DFT results

We ran r2SCAN on HSE06 geometries on the Be–Be complex (Be_B–Be_B) in cubic BN (charge -1, spin 1/2, about C2v symmetry, nucleus: B with 4 N at 1.55 to 1.58 Å, 3.96 Å from the atom with the most spin, mean of 2 alike) and found that its ¹¹B quadrupolar coupling constant CQ is -0.32 MHz and its Voronoi atomic spin population ρ is 0.005 electrons.